DFT results

Calculations on a N substitutional on O paired with an Y substitutional on Hf in monoclinic HfO<sub>2</sub> (P2<sub>1</sub>/c) (charge -1, spin 1/2, on the O site with 4 Hf at a mean 2.20 Å, about C1 symmetry, nucleus: O with 3 Hf at 2.04 to 2.15 Å, 2.79 Å from the atom with the most spin) with HSE06 (remark: this charge is never the stable one) yield a principal ¹⁷O hyperfine value (smallest in size) of -2.81 MHz, a principal ¹⁷O hyperfine value (middle in size) of -2.95 MHz, a principal ¹⁷O hyperfine value (largest in size) of -20.3 MHz and a core-polarization part of the isotropic ¹⁷O hyperfine coupling of 4.63 MHz.

Calculations on Cl bound to the C vacancy in V<sub>2</sub>AlC (P6<sub>3</sub>/mmc) (chlorine absorbed from gaseous Cl<sub>2</sub> at a site bordered by 6 V, counting the cost of creating the vacancy by moving one C to its elemental phase) with RPBE on rescaled r2SCAN geometries (remark: not checked against measurements) yield a solution energy (without zero-point energy) of 4.05 eV and a solution energy (with zero-point energy from r2SCAN) of 4.11 eV.

Calculations on the band of the O-H stretch of weakly hydrogen-bonded OH bonded to Si (one mode per cell) at the reacting site before the step O-SiMe3* + ZrCp(NMe2)3 → O-Zr(C5H5)(NMe2)2* + SiMe3(NMe2) (earlier: SiMe3(NMe2) binds at O-H and loses NMe2 as HNMe2) on α-cristobalite SiO2(101) with 4.9 single silanols per nm² (1.6 nm² cell) with rev-vdW-DF2 yield a mean length of the stretching bonds of 0.981 Å.

Calculations on a Si atom (in SiH3; bonded to 3 H, and to N of the surface) of reacted Si2H6 (split into H5NSi (with NH2 from the slab, with no bond to the surface) and SiH3 (on Si)) on Si(100)-(2×1), with one NH2 and one H on each dimer, and every NH2 on the same side of the row (coverage 0.85 per nm²) with PBEsol ΔSCF on r2SCAN+rVV10 geometries (remark: its lab check passed, but had no case like this; other products may be lower) yield a core-level Si 2p3/2 binding energy (from the vacuum level of the adsorbate-free surface, calibrated to one measured line) of 105.32 eV and a core-level Si 2p3/2 binding-energy shift (relative to the substrate's own line) of 1.93 eV.

With PBE0-D3(BJ)//ωB97X-D3(BJ), we obtain for heterolytic Nb–iPr cleavage of gas-phase Nb(iPr)Cl<sub>4</sub> by electron impact, yielding NbCl<sub>4</sub>⁻ and the 2-propyl cation with the electron scattered (remark: not checked against measurements) a thermochemical threshold energy at 0 K of 6.18 eV.

With r2SCAN+rVV10, we obtain for the reaction Sb (adatom) + As (top layer) → Sb (top layer) + As (adatom) (an adatom's exchange into the top layer) on bare InAs(110) (1.57 nm² surface cell) a lower bound on the transition state's imaginary frequency of 71 cm-1.

Calculations on SiH<sub>2</sub>I<sub>2</sub>* → SiHI<sub>2</sub>* + H* on Si-terminated C54-TiSi<sub>2</sub>(111) with preadsorbed CH<sub>3</sub>CH(CH<sub>3</sub>)O at 4.4 nm⁻² (surface cell area 1.36 nm²) with RPBE//rev-vdW-DF2 (remark: the surface itself rearranges; the layer rearranges into a higher form than its reference, and a lower one may exist; the layer has a lower arrangement that the search missed; counts from the reactant's rearranged layer; the top may be too high, as its layer is in a higher form than the reactant's; the search may have missed a lower arrangement of the layer) yield a reverse activation barrier from the separately adsorbed products of 1.19 eV.

Calculations on an O atom (bonded to 2 Ga and 2 Zn; 3.14 Å from the defect) at an O vacancy with one H 2.5 Å away (charge -1; as H on metal; the missing O was bonded to 1 Ga and 2 Zn; the metals nearest to the vacant site are Ga at 1.6 Å, Zn at 1.7 Å, Zn at 2.2 Å, Ga at 2.9 Å and Ga at 3.3 Å) in amorphous gallium zinc oxide with an atomic Ga:Zn ratio of 1:1 with r2SCAN (remark: not checked against measurements; a learned potential made the glass; metals trap two of the electrons; without the cell's charged background, about 0.2 eV higher per unit of positive charge; with the core hole its sign may differ) yield an initial-state O 1s binding-energy shift (relative to its element's mean in the defect-free film) of -0.14 eV and an initial-state O 1s binding-energy shift (relative to the same atom without the defect) of -0.22 eV.

Calculations on a freestanding (001)-oriented antipolar Pbca ZrO<sub>2</sub> thin film with a thickness of 6 cation layers (orientation given for a 10.1 × 5.3 × 5.1 Å bulk cell, each surface with 2 NH in place of 2 O per 53 Å²) with r2SCAN+rVV10 (remark: not checked against measurements) yield a surface stress along the cell's 5.26 Å edge (positive if tensile) of -0.45 N/m, a surface stress perpendicular to the cell's 5.26 Å edge (positive if tensile) of -0.31 N/m and a magnitude of the shear surface stress along the cell's 5.26 Å edge of 0.12 N/m.

Calculations on ferroelectric orthorhombic (Pca2_1) ZrO<sub>2</sub> with 3.12% uncompensated oxygen vacancies (per O site) (epitaxially matched to polar-phase (001) at -2% in-plane biaxial strain, oriented to minimize its own energy, Zr<sub>32</sub>O<sub>62</sub> cell) with r2SCAN (remark: not checked against measurements) yield a shortest edge of the pseudocubic cell of 4.972 Å, a middle edge of the pseudocubic cell of 5.177 Å and a longest edge of the pseudocubic cell of 5.296 Å.

Calculations on the reaction Ru(Me-amd)2(CO)2(g) + 5 O2(g) → Ru(s) + 6 CO2(g) + 4 HCN(g) + 7 H2(g) (Me-amd: N,N'-dimethylacetamidinate) with ωB97M(2) with measured sublimation enthalpies (remark: the same calculation in ωB97M-V missed its lab check) yield a reaction enthalpy at 298 K of -15.39 eV.

With rev-vdW-DF2, we obtain for an ordered monolayer of the carboxylic acid C12H25NO2 (R-COOH → RCOO* + H*, R = 11-aminoundecyl, H* on a surface anion) on TiO<sub>2</sub>(101) (anatase, clean surface) (molecules packed at 5.17 per nm², 2 to a cell) (remark: this kind of calculation missed its lab check; such tilts were far too large) a mean tilt of the tails from the surface normal of 30.5 degrees.

Calculations on a Ga atom (neighbours O at 1.90, 1.90, 1.95 and 2.05 Å; H at 1.66 Å; nearest metal Ga at 2.86 Å; 1.66 Å from the defect) at an O vacancy holding two H (charge 0; as two H on metals; the missing O was bonded to 3 Ga; nearest metals Ga at 2.0 Å, Ga at 2.1 Å, Ga at 2.5 Å, Ga at 3.4 Å and In at 3.5 Å) in amorphous indium gallium oxide with an atomic In:Ga ratio of 1:5 with LAK on r2SCAN geometries (remark: such values missed their lab check; a learned potential made the glass; the sign means little, as η is near 1) yield a quadrupole coupling C_Q of ⁷¹Ga of 10.6 MHz and a field-gradient asymmetry η of 0.98.

Calculations on an O atom (neighbours Ga at 1.86 Å (which has 4 O), Ga at 1.93 Å (4 O), In at 2.15 Å (5 O); 2.95 Å from the defect) at an O vacancy with one H 3.2 Å away (charge 0; as H on metal; the missing O was bonded to 1 In and 2 Ga; the metals nearest to the vacant site are In at 1.6 Å, Ga at 2.0 Å, Ga at 2.7 Å, Ga at 3.5 Å and In at 3.7 Å) in amorphous In-Ga oxide (In:Ga = 1:1) with r2SCAN (remark: a learned potential made the glass; this form is never the stable one in HSE06) yield a net s spin on the atom (in its PAW sphere) of 0.005 electrons and a net p spin on the atom (in its PAW sphere) of 0.056 electrons.

With PBEsol, we obtain for the band of the bend of SH bonded to Hf and Zn (the 2nd highest in wavenumber of 4 such; one mode per cell) at the reacting site after the step S-H* + HfCl4 → S-HfCl3* + HCl on zinc-blende ZnS(110) with 1 ML of H<sub>2</sub>S (one per surface Zn), one-third dissociated into SH and H (cell area 1.2 nm²) (remark: not checked against measurements; the product may have lower forms; rough, from few k-points) an infrared intensity (per cell, summed over both in-plane directions) of 9.7 km/mol.

With r2SCAN, we obtain for an excess Re atom in non-crystalline Ti<sub>47</sub>N<sub>33</sub>O<sub>20</sub> (geometry-optimized from the largest cavities, site average) (remark: not checked against measurements; a learned potential made the glass) a solution energy (against bulk Re) of 2.05 eV.